Simulation summary

Compound, Functional, Remark, Work of separation [J/m²]
film of fcc Cu (100) on monoclinic CaGa₄O₇ (110), r2SCAN+rVV10, this method failed a lab check: work of separation, 1.52